Computed values

Formula; Functional; Gain of a non-collinear order over the lowest collinear one [meV per magnetic atom]; Gain of a non-collinear order with the crystal held [meV per magnetic atom]; Gain of a non-coplanar order over the lowest flat or collinear one [meV per magnetic atom]; Gain of the lowest order found, collinear or not, over the try's own [meV per magnetic atom]; Net moment per magnetic atom with spins free to turn [μB]; Magnetisation with spins free to turn [T]
β-Fe2O3; r2SCAN+U; 0.0; 4.2; 0.0; 0.0; 0.00; 0.00